Calculated properties

Formula	Symmetry	System	Theory	Remark	Result
reaction TaI5(g) → TaI5(s)	-	-	rev-vdW-DF2	this method missed its lab check, putting depositions too far uphill	electronic reaction energy -1.25 eV; reaction free energy with each gas at 1 bar (200 °C) -0.30 eV; reaction free energy with each gas at 1 bar (300 °C) -0.11 eV; reaction free energy with each gas at 1 bar (400 °C) 0.06 eV
monoclinic zirconia	P2_1/c	pair made of Ge at the Zr position and La at the Zr position, in its lowest form at each charge	DFT-HSE06	not checked against measurements	lowest principal value of the elastic dipole (positive if it expands the crystal) (charge -1, Fermi level at the valence band top) 0.2 eV; middle principal value of the elastic dipole (positive if it expands the crystal) (charge -1, Fermi level at the valence band top) 9.4 eV; highest principal value of the elastic dipole (positive if it expands the crystal) (charge -1, Fermi level at the valence band top) 21.8 eV
InP (indium phosphide)	-	pair made of O at the P position and Si at the In position, charge +2, Cs symmetry, local vibrational mode: the 2nd highest of 7 found about its light atoms, an asymmetric P-Si-P stretch	RPBE at r2SCAN's lattice	the defect has a further local mode, which wasn't calculated	harmonic wavenumber (64-site cell, one k-point) 419 cm-1
vacancy of Mo beside O on Se's site in free-standing monolayer 2H-MoSe2	-	-	dielectric-dependent range-separated hybrid r2SCAN	-	highest stable charge 1 e; lowest stable charge -2 e
acid hydrolysis of the Al–Sb bond in the AlSb cluster model AlCl2(H2O)-SbH2 by aqueous H3O⁺	-	3 further explicit waters, etchant at 1 mol/L, hydrolysis	LC-ωPBE-D3(BJ)/SMD//B3LYP-D4	this method missed its lab check; the metal has fewer neighbors than in many solids, so may react far more easily than its film; the metal may hold too few waters; ωB97M-V's barriers on metals are below measured ones	Gibbs energy barrier at 25 °C (largest rise from the reactants or any minimum reached first) 36.3 kJ/mol; log10 of the Eyring rate per bond in s⁻¹ (25 °C, 1 mol/L of etchant) 6.4
single Ga adatom on F-terminated Si(111) (one F per surface Si atom)	-	-	transition-state theory on rev-vdW-DF2 with r2SCAN+rVV10's prefactor	the same calculation in r2SCAN+rVV10 missed its lab check on barriers; an idealized termination	rate per path of hopping in the easiest direction (25 °C) 3.4e+10 s⁻¹
hydroxylated (010) face of beta-Ga2O3 bearing 5.8 terminal and 5.8 bridging OH groups per square nanometer	-	Cl atom (in Cl5Si2; bonded to Si; one of 4 alike) of the adsorbed product of the step O-H* + Si2Cl6 → O-Si(SiCl3)Cl2* + HCl (SiCl3 = trichlorosilyl), coverage 0.73 per nm²	HSE06 ΔSCF on r2SCAN+rVV10 geometries	its lab check passed, but had no case like this; the product may have lower forms	core-level Cl 2p3/2 binding energy (from the vacuum level of the adsorbate-free surface, calibrated to one measured line) 205.01 eV
zircon-type ZrSiO4	-	pair made of P at the Si position and a Zr vacancy, charge 0, spin 1/2, about C1 symmetry, nucleus: O with 1 Si at 1.63 Å and 2 Zr at 2.13 to 2.33 Å, 2.76 Å from the atom with the most spin	PBEsol on HSE06 geometries	this charge is never the stable one; the sign means little, as η is near 1	quadrupole coupling eQVzz/h of ¹⁷O 2.46 MHz
a-InGaZnO (In:Ga:Zn = 4:1:1)	-	O atom (bonded to 2 In and 1 Ga; 3.52 Å from the defect) at interstitial H (charge -1; as H on metal; nearest metals In at 1.8 Å, Zn at 2.0 Å, In at 2.6 Å, Ga at 3.0 Å and Ga at 3.2 Å)	DFT-r2SCAN	such values missed their lab check; a learned potential made the glass; usually not the lowest form at this charge	quadrupole coupling C_Q of ¹⁷O 5.47 MHz; field-gradient asymmetry η 0.67
the gas-phase ligand exchange MoH2(EtCp)2 + SiH2Cl2 → MoH(EtCp)2Cl + SiH3Cl	-	-	ωB97M-V//ωB97X-D3(BJ)	-	Eckart tunneling factor at the highest transition state (100 °C) 1; Eckart tunneling factor at the highest transition state (200 °C) 1; Eckart tunneling factor at the highest transition state (300 °C) 1; Eckart tunneling factor at the highest transition state (400 °C) 1
amorphous InGaZnO4 (cooled at 3 K/ps)	-	O atom (bonded to 1 Ga and 2 Zn at 1.90 to 1.96 Å), defect-free, quenched sample 6	HSE06 on r2SCAN geometries	such values missed their lab check; a learned potential made the glass	quadrupole coupling C_Q of ¹⁷O 4.85 MHz
stibnite antimony trisulfide	Pnma	Cr at the Sb position, on the 4c site with 5 S neighbours at a mean 2.70 Å	r2SCAN+rVV10	-	Bader charge of the Cr atom (defect charge 0) 1.38 e; Bader charge of the Cr atom (defect charge -1) 1.21 e; Bader charge of the Cr atom (defect charge -3) 1.20 e